First-principles data

r2SCAN predicts that an O atom (bonded to 1 Ga and 3 Zn at 1.89 to 2.46 Å) in gallium zinc oxide (amorphous, 1 Ga per 5 Zn) (pristine structure from quench run 4) (remark: such values missed their lab check; a learned potential made the glass) has a nuclear quadrupole coupling constant C_Q of ¹⁷O of 4.00 MHz and a quadrupolar asymmetry parameter ηQ of 0.43. LAK on r2SCAN geometries gives an O atom (bonded to 1 Ga and 3 Zn; 3.24 Å from the defect) at an O vacancy holding one H (charge +1; as H on metal; the missing O was bonded to 1 Ga and 3 Zn; nearest metals Ga at 1.8 Å, Zn at 2.3 Å, Zn at 2.4 Å, Zn at 2.5 Å and Zn at 3.6 Å) in gallium zinc oxide (amorphous, 1 Ga per 2 Zn) (remark: such values missed their lab check; a learned potential made the glass) a nuclear quadrupole coupling constant C_Q of ¹⁷O of 2.64 MHz.